| Formula | Space group | Theory | Remark | Result |
|---|---|---|---|---|
| tetragonal Ca$_2$RhIr$_3$As$_4$ | P$\bar{4}$m2 | r2SCAN | - | EFG V$_{zz}$ (Ca) 0.52 ×10²¹ V/m²; Ca-site field-gradient asymmetry parameter 0.50; magnitude of the Ca quadrupole coupling constant 0.511 MHz; frequency of the uppermost Ca NQR line 0.107 MHz; EFG V$_{zz}$ (Rh) -3.08 ×10²¹ V/m²; Rh-site field-gradient asymmetry parameter 0.00 |
| tetragonal MnPtAu$_2$ | P4/mmm | r2SCAN | - | net magnetic moment μ 0.00 μB/atom |
| monoclinic Cu$_{10}$Te$_4$S$_{13}$ | Cm | r2SCAN shifted to the HSE06 gap | - | calculated offset of the absorption onset above the band gap 0.31 eV; photon energy hν at the 10 per micron onset of direct absorption 1.70 eV; direct optical absorption coefficient α at λ = 589 nm 27 per μm; ideal solar cell efficiency for a 0.5 μm thick absorber with direct absorption only 23.4 % |
| tetragonal Sr$_2$Cu$_4$SnAs$_3$ | P$\bar{4}$m2 | r2SCAN | - | elastic constant C$_{11}$ 118 GPa; elastic constant C$_{12}$ 55.3 GPa; elastic constant C$_{13}$ 58.3 GPa; elastic constant C$_{33}$ 126 GPa; elastic constant C$_{44}$ 40.8 GPa; elastic constant C$_{66}$ 41.1 GPa |
| orthorhombic CaMnSnO$_4$ | Imma | r2SCAN+U | - | m*$_h$,b 1.6 m_0; m$_h$* (∥ a) 10 m_0 |
| MgAu3 | P63/mmc | r2SCAN | - | EFG V$_{zz}$ (Mg) -0.22 ×10²¹ V/m²; Mg-site field-gradient asymmetry parameter 0.00; magnitude of the Mg quadrupole coupling constant 1.04 MHz; frequency of the uppermost Mg NQR line 0.312 MHz |
| MgVRu2 | P4/mmm | r2SCAN | - | mean atoms-in-molecules (AIM) basin volume for Mg 5.1 Å³; mean atoms-in-molecules (AIM) basin volume for V 9.1 Å³; mean atoms-in-molecules (AIM) basin volume for Ru 21.1 Å³ |
| triclinic C$_{15}$H$_{13}$N$_3$O$_2$S | P$\bar{1}$ | r2SCAN+rVV10 | - | average C Bader charge 0.07 e; average H Bader charge 0.10 e; average O Bader charge -1.38 e; average N Bader charge -0.83 e; average S Bader charge 2.93 e |
| Ho4FeGa12 | Im-3m | r2SCAN | 4f moments left out | slope of ln(magnetic moment) vs. ln(volume) 1.20; K 85.5 GPa |
| CoMoO3(SeO3)·H2O | P-1, No. 2 | r2SCAN+U | - | Pugh's ductility index (B/G) 1.82; longitudinal speed of sound 4.94 km/s; shear sound velocity 2.79 km/s; average sound velocity 3.10 km/s; characteristic Debye temperature Θ 411 K; κ$_{ph}$,min 1.2 W m⁻¹ K⁻¹ |
| monoclinic C$_{28}$H$_{18}$Br$_4$CuF$_2$N$_2$O$_2$ | C2 | r2SCAN+rVV10 | - | hull distance 310 meV atom⁻¹; cohesive energy per atom 5.10 eV atom⁻¹; ρ$_{calc}$ 2.17 g/cm³ |
| orthorhombic SrSe$_3$ | Aea2 | r2SCAN+rVV10 | - | EFG V$_{zz}$ (Sr) -3.90 ×10²¹ V/m²; Sr-site field-gradient asymmetry parameter 0.58; magnitude of the Sr quadrupole coupling constant 28.8 MHz; frequency of the uppermost Sr NQR line 4.66 MHz |
| orthorhombic LaPd$_5$Sb$_2$ | Immm | r2SCAN | - | worst-axis ρ$_{0λ}$ 23.3 ×10⁻¹⁶ Ω m² |
| monoclinic CsK$_3$Cu$_2$As$_2$ | Pm | r2SCAN+rVV10 | - | formation energy from the elements -0.43 eV atom⁻¹ |
| Sc6AuIn3 | P21/m | r2SCAN | - | net magnetic moment μ 0.00 μB/atom |
| monoclinic Cu$_2$PdBr$_8$ | C2/m | r2SCAN+rVV10 | - | calculated electronic band gap 0.00 eV |
| Rb3Ac2PuO6 | C2/m | r2SCAN | - | net magnetic moment μ 0.00 μB/atom |
| Ca12As5N2 | C2/m | r2SCAN+rVV10 | - | minimum Ca–N interatomic distance 2.42 Å; minimum Ca–As interatomic distance 2.95 Å |
| orthorhombic Co$_4$Ni$_3$ | Immm | r2SCAN | - | formation energy from the elements 0.00 eV atom⁻¹ |
| triclinic C$_{30}$H$_{26}$MnN$_4$O$_4$S$_2$ | P$\bar{1}$ | r2SCAN+rVV10 | - | mean atoms-in-molecules (AIM) basin volume for N 16.1 Å³; mean atoms-in-molecules (AIM) basin volume for H 6.3 Å³; mean atoms-in-molecules (AIM) basin volume for Mn 10.4 Å³; mean atoms-in-molecules (AIM) basin volume for C 10.1 Å³; mean atoms-in-molecules (AIM) basin volume for O 14.3 Å³; mean atoms-in-molecules (AIM) basin volume for S 32.2 Å³ |
| hexagonal YMgCu | P$\bar{6}$2m | r2SCAN | - | elastic constant C$_{11}$ 85.8 GPa; elastic constant C$_{12}$ 45.7 GPa; elastic constant C$_{13}$ 57.3 GPa; elastic constant C$_{33}$ 77.2 GPa; elastic constant C$_{44}$ 37.1 GPa |
| tetragonal TiFe$_4$Si$_2$ | P4$_2$/mnm | r2SCAN | - | formation energy from the elements -0.28 eV atom⁻¹ |
| Mg2AuGe | Pmmn | r2SCAN | - | interband part of Im ε(ω) at a photon energy of 0.5 eV 95; interband part of Im ε(ω) at a photon energy of 0.75 eV 89; interband part of Im ε(ω) at a photon energy of 1 eV 66; interband part of Im ε(ω) at a photon energy of 1.25 eV 42; interband part of Im ε(ω) at a photon energy of 1.5 eV 29; interband part of Im ε(ω) at a photon energy of 2 eV 17 |
| CaMnO3 | Cmcm | r2SCAN+U | - | hull distance 44 meV atom⁻¹; ρ$_{calc}$ 4.60 g/cm³ |
| monoclinic Ba$_5$BiI$_5$ | C2/m | r2SCAN+rVV10 | - | volume 45.9 A^3/atom |
| monoclinic NaNi(SO$_4$)F·2H$_2$O | P2$_1$/m | r2SCAN+U shifted to the HSE06 gap | - | photon energy hν at the 1 per micron onset of direct absorption 6.26 eV; calculated offset of the absorption onset above the band gap 0.10 eV; photon energy hν at the 10 per micron onset of direct absorption 6.83 eV; direct optical absorption coefficient α at λ = 589 nm 0.00 per μm; ideal solar cell efficiency for a 0.5 μm thick absorber with direct absorption only 0.0 % |
| triclinic Pb$_2$Se$_5$ | P1 | r2SCAN+rVV10 | - | Pugh's ductility index (B/G) 1.86; longitudinal speed of sound 2.73 km/s; shear sound velocity 1.53 km/s; average sound velocity 1.70 km/s; characteristic Debye temperature Θ 168 K; κ$_{ph}$,min 0.35 W m⁻¹ K⁻¹ |
| orthorhombic Y$_2$PdCuGa$_4$ | Amm2 | r2SCAN | - | spectral width of the indefinite-permittivity range 0.00 eV; mean imaginary dielectric constant ε₂ due to interband transitions at wavelengths of 800 to 2500 nm 33 |
| orthorhombic LaVSe$_3$ | Pnma | r2SCAN | - | ⟨μ$_{spin}$(V)⟩ including induced moments 2 μB |
| monoclinic La$_2$AgTe$_4$ | P2$_1$/m | r2SCAN+rVV10 | - | N_4d(E$_F$) of Ag in states/(eV·Ag atom) 0.017; N_5d(E$_F$) of La in states/(eV·La atom) 0.11; N_4f(E$_F$) of La in states/(eV·La atom) 0.039; N_5s(E$_F$) of Te in states/(eV·Te atom) 0.005; N_5p(E$_F$) of Te in states/(eV·Te atom) 0.088 |
| orthorhombic AsO$_2$ (arsenic dioxide) | Pnma | r2SCAN + SOC | - | VB spin splitting 0.00 meV; linear spin-splitting coefficient for holes 0.00 eV Å; spin-orbit-induced spin splitting in the conduction band 0.00 meV; spin-splitting strength α in the conduction band 0.00 eV Å |
| ScNbIr2Bi2 | Pmn21, no. 31 | r2SCAN | - | calculated smallest direct gap 0.51 eV; calculated electronic band gap E$_g$ with SOC included 0.48 eV |